DFT results

| Formula | Symmetry | Theory | Incompressibility [GPa] |
|---|---|---|---|
| triclinic MgCdGe$_2$BiAs$_3$ | No. 1 | PET-OMat-S (machine-learned potential) | 44 |